Within r2SCAN+rVV10, interstitial H near the interface of amorphous Al2O3 on monolayer MoS2 (0.4 Å into the monolayer MoS2 from interface 1, bonded to 1 O at charge +1, bonded to 1 S at charge -1) (remark: one site in one model; includes a wider rearrangement of the stack; its depth differs with its charge; the same calculation in HSE06 missed its lab check) is found to have a spacing of the (q/q−1) and (q+1/q) charge transition levels, U_eff = ε(q/q−1) − ε(q+1/q), at q = 0 of -2.01 eV. Randomly distributed Pt_Al substitutional defects in platinum dialuminide (#225) (concentration 9% on the aluminum sublattice, 5.8 per 100 sites overall, frozen ions, orientationally averaged) was studied in LDA + Kubo-Greenwood on PBEsol geometries (remark: spin-orbit coupling, which is left out, would probably raise it), where its residual (zero-temperature) resistivity equals 30.2 uOhm cm and its ratio of residual resistivity ρ0 to defect content equals 5.2 μΩ cm per % of sites. Within GGA-PBEsol, Cu diffusion along the Σ5 (210)[001] symmetric tilt grain boundary in fcc Rh (remark: the same calculation in r2SCAN missed its lab check) is found to have a segregation energy from the energetically most favorable site in bulk rhodium (negative if exothermic) of -0.26 eV. thermal ALD of CuAl2 on Al/Cu-terminated θ-CuAl2(101) from Cu(hfac)2, then AlI3, then H2 (doses: 10 Pa for 2 s then 100 Pa for 10 s then 100 Pa for 10 s, with 5 s purges, hfac: hexafluoroacetylacetonate) was studied in a mean-field microkinetic model on optB88-vdW//rev-vdW-DF2 (worse than guessing on published processes) (remark: this model missed its lab check; the precursor already loosens a ligand as it lands; the model has no sink for the precursor's carbon, so any that stays limits growth; saturation is unsure, as dense layers rebuild the surface; no growth of CuAl2; that may be false, as this functional puts deposition too far uphill; not yet steady), where its net Al growth per cycle at 400 °C equals 0.00 atoms/nm² and its net Cu growth per cycle at 400 °C equals 0.0051 atoms/nm². The reaction NH2(surface) + 1/2 Br2(g) → Br(surface) + 1/2 N2(g) + H2(g) on NH2/H-terminated AlN(10-10) (NH2 on every top Al, H on every top N) with 1.1 NH2 nm⁻² exchanged for Br (0.93 nm^2 surface supercell) was studied in rev-vdW-DF2//r2SCAN+rVV10 (remark: not checked against measurements), where its average reaction energy from zero to this coverage equals -0.50 eV. Within HSE, a Hf atom (bonded to 6 O at 2.01 to 2.24 Å; 2.5 Å from the defect's centre; 4.3 Å into the amorphous HfO2 from the interface) at an O vacancy (charge +2; 3.1 Å into the amorphous HfO2 from the interface) in a stack of all-amorphous HfO2-on-InGaZn4O7 stack (remark: one small model of the interface; includes a wider rearrangement of the stack) is found to have a ground-state intrinsic atomic orbital charge q_IAO of Hf of 1.52 e. Within HSE, a defect pair of arsenic substituting for silicon and carbon substituting for oxygen in quartz (silicon(IV) oxide) (#154) (spin state with total moment 1 μB for defect charge +2 and 0 μB for defect charge +1) (remark: it has rearranged away from the named sites; the same atoms are lower as another defect) is found to have a (2+/+) CTL above the VBM of 1.01 eV and a (2+/+) CTL below the CBM of 6.82 eV. Within r²SCAN, a single B atom inserted into amorphous Ta4N5 (in one cell, at the highest saddle of the easiest endless path, with nearby atoms N 1.44, N 1.55, Ta 2.41, Ta 2.47, Ta 2.71 Å away, without zero-point energy) (remark: not checked against measurements; a most stable site has a host atom moved to another place, and a lower one may have been missed; for H in metallic glasses such barriers are mostly above the measured ones; a learned potential made the glass) is found to have an activation barrier for diffusion of 2.50 eV. rutile-phase TiO2 containing 1 V in place of Ti and 1 N in place of O per 16 formula units (most stable configuration found, fully relaxed cell, monoclinic Cm, parent rutile axes with a ≤ b, monodomain, constant strain, T = 0 K) was studied in r2SCAN+rVV10 with PBEsol's Born charges and ε∞ (remark: this method missed its lab check; the cell is polar, so this may be a frozen ferroelectric's response; undoped rutile TiO2 comes out much too soft), where its directionally averaged static relative permittivity εr equals 241, its static relative permittivity along the a axis equals 205, its static dielectric constant along b equals 205 and its total (ionic + electronic) dielectric constant in the c direction equals 315. Within HSE, Cu on La's site in hexagonal La2O3 (P-3m1) (charge +2, spin 1, about C1 symmetry, nucleus: La with 7 O at 2.29 to 2.69 Å, 2.67 Å from the atom with the most spin) (remark: a lower, rearranged state exists; the isotropic part lacks core polarization) is found to have a smallest-magnitude principal value of the ¹³⁹La hyperfine tensor of -19.9 MHz, an intermediate-magnitude principal value of the ¹³⁹La hyperfine tensor of -20.0 MHz and an eigenvalue of the ¹³⁹La hyperfine interaction tensor with the largest absolute value of 28.0 MHz. Vacancy-assisted potassium migration in niobium disilicide (#180) (substituting for Si, as a complex with a vacant Si site) was studied in RPBE on r2SCAN geometries (remark: not checked against measurements), where its solute–vacancy binding enthalpy at 0 K (positive when the pair is bound) equals 1.95 eV. An O atom (bonded to 1 In, 1 Ga and 2 Zn; 2.79 Å from the defect) at interstitial H (charge -1; as H on metal; nearest metals In at 1.8 Å, In at 2.0 Å, Zn at 2.4 Å, Zn at 2.7 Å and In at 3.2 Å) in amorphous In-Ga-Zn oxide (In:Ga:Zn = 2:1:2) was studied in LAK on r2SCAN geometries (remark: such values missed their lab check; a learned potential made the glass; usually not the lowest form at this charge), where its oxygen-17 quadrupolar coupling C_Q equals -1.81 MHz.